Simulation summary

Hf4P2Se3OCl2, two-dimensional structure | PBEsol | mean distance to the nearest neighbour: 2.403 Å | height between the outermost atoms: 3.213 Å | lattice constant a: 7.149 Å | lattice constant b: 12.46 Å | mean distance from the O site to its 3 nearest neighbours: 2.119 Å
Cd4SSe3 (space group Pm) | PBE | formation energy: -0.62 eV/atom
ordered Ga0.5Al0.5P (space group P-4m2, tetragonal), (100) in-plane biaxial strain of -0.8% | r2SCAN+D3(BJ) (remark: doubtful) | electron effective mass: 0.31 m_e
In2GaAl3N6 (space group Cm, monoclinic) | LDA | formation energy: -1.19 eV/atom